Compound & Method & Remark & Result \\
\hline
gas-phase reaction Ge(NH2)2 → Ge(NH2) + NH2 & a collision-limit estimate on PBE0-D3(BJ) & not checked against measurements & log10 k$_{∞}$ (s⁻¹), upper bound, 200 °C -20.2; log10 k$_{∞}$ (s⁻¹), upper bound, 300 °C -13.6; log10 k$_{∞}$ (s⁻¹), upper bound, 400 °C -9.0 \\
gas-phase reaction GaEt3(OMe2) → GaEt3 + Me2O & a collision-limit estimate on r²SCAN-D4//PBE0-D3(BJ) & not checked against measurements; at the collision or kT/h limit & log10 k$_{∞}$ (s⁻¹), upper bound, 300 °C 13.1 \\